DFT results

harmonic transition-state theory on r2SCAN+rVV10//rev-vdW-DF2 predicts that the reaction CH3NCH2* → CH2NCH2* + H* on Si-terminated tetragonal WSi2(112) (remark: the same calculation in rev-vdW-DF2 missed its lab check on barriers) has a log10 of the backward rate constant in s⁻¹ (300 °C, per site at unit coverages) of 1.4 and a log10 of the reaction probability per collision from the gas (300 °C) of 0.0.

harmonic transition-state theory on optB88-vdW//rev-vdW-DF2 predicts that Ti(CH3)Cl3* dissociation into Ti(CH3)Cl2* and Cl* on the Si-terminated C49-TiSi2(021) surface (a < c < b) (remark: the same calculation in rev-vdW-DF2 missed its lab check on barriers; the surface itself rearranges; DFT didn't follow the whole path) has a log10 of the backward rate constant in s⁻¹ (300 °C, per site at unit coverages) of 2.6.

harmonic transition-state theory on r2SCAN+rVV10//rev-vdW-DF2 gives the step Si2H6* + I* → SiH3SiH2* + HI* on TaSi2(10-12) with Si termination (remark: the same calculation in rev-vdW-DF2 missed its lab check on barriers) a log10 of the backward rate constant in s⁻¹ (300 °C, per site at unit coverages) of 10.6.

harmonic transition-state theory on RPBE//rev-vdW-DF2 gives *Mo(NH2)F6 → *Mo(HF)(NH)F5 on β-Mo2N(001) (Mo/N termination) (remark: a bond is so stretched that an adsorbate may be little more than its pieces; only an estimate, as no saddle converged) a log10 of the backward rate constant in s⁻¹ (300 °C) of 6.6.

harmonic transition-state theory on RPBE//rev-vdW-DF2 predicts that surface decomposition of CH3NC(CH3)N* to CH3NC(CH2)N* + H* on the Al termination of RuAl(100) has a log10 of the backward rate constant in s⁻¹ (300 °C, per site at unit coverages) of 0.8.

harmonic transition-state theory on RPBE//rev-vdW-DF2 predicts that the dissociation of adsorbed SiH3SiHSiH3 into adsorbed SiH3SiH and SiH3 on the Si-terminated CoSi2(111) surface (remark: the saddle has no imaginary mode on a rigid slab) has a log10 of the backward rate constant in s⁻¹ (300 °C, per site at unit coverages) of 7.6.

harmonic transition-state theory on RPBE//rev-vdW-DF2 gives the reaction Ta(CH3)3Cl2* + AlCl3* → Ta(CH3)3Cl* + AlCl4* on Al-terminated Al3Ta(110) (remark: the barrier may be too low, as DFT didn't follow the whole path) a log10 of the backward rate constant in s⁻¹ (300 °C, per site at unit coverages) of -1.1.

harmonic transition-state theory on r2SCAN+rVV10//rev-vdW-DF2 predicts that the reaction C2* → 2 C* on Si-terminated HfSi(210) (axes b < c < a) (remark: the same calculation in rev-vdW-DF2 missed its lab check on barriers; the surface itself rearranges; the saddle has no imaginary mode on a rigid slab; a lower minimum than the products' lies just after the saddle) has a log10 of the backward rate constant in s⁻¹ (300 °C, per site at unit coverages) of 10.1.